Q: What does r²SCAN give for Mn3Se4 in Fd-3m (remark: not the ground state)?
A: The formation energy is -0.81 eV/atom.

Task: estimate the PET-OMat-S (machine-learned potential) result for Pt5NiAl6 in Cmmm.
Answer: formation energy -0.89 eV/atom

Q: What does PET-MAD-S 1.6 (machine-learned potential) give for Cs2K2HfS4 in C222?
A: The formation energy is -1.55 eV/atom.

Task: estimate the PBEsol result for ZnLa2PbO6 in R-3.
Answer: formation energy -2.31 eV/atom

Q: What does WC give for FeRhPt in I4mm (remark: not the ground state; doubtful: it includes the strain energy of another functional's geometry)?
A: The formation energy is -0.08 eV/atom.

Q: What does PBEsol give for W3ReMn8 in P3m1?
A: The formation energy is -0.17 eV/atom.

Task: estimate the PBEsol result for Ba2CdH6 in I4/mmm.
Answer: formation energy -0.38 eV/atom

Task: estimate the PET-OMAD-S (machine-learned potential) result for TaZr2Ru4Ge2Si2 in Immm.
Answer: formation energy -0.64 eV/atom